Computed values

With r²SCAN+U, we obtain for Mn(VO)2(PO4)2·4H2O (I4/m, no. 87) a computed least direct gap of 2.32 eV. Calculations on CuNaRbBr4 (P-1, no. 2) with r²SCAN+U+rVV10 yield a computed least direct gap of 0.99 eV. Calculations on C8H6O5Zn (Pca2_1, no. 29) with DFT-HSE06 yield a computed least direct gap of 4.66 eV and a computed band gap with spin-orbit coupling of 4.66 eV. With DFT-HSE06, we obtain for Ti2LaSr3O8 (P1, no. 1) a computed least direct gap of 1.52 eV. Calculations on C16H20CoMo6N6O22 (P-1, no. 2) with DFT-HSE06 yield a computed least direct gap of 3.00 eV. Calculations on VCrGdO6 (Cc, no. 9) with DFT-HSE06 yield a computed least direct gap of 2.45 eV. With DFT-HSE06, we obtain for ZnY2O4 (Fd-3m, no. 227) a computed least direct gap of 4.25 eV and a computed band gap with spin-orbit coupling of 4.24 eV. Calculations on ZnSb2Te (R3m, no. 160) with DFT-HSE06 yield a computed least direct gap of 0.49 eV, a computed band gap with spin-orbit coupling of 0.10 eV and a computed least direct gap with spin-orbit coupling of 0.22 eV.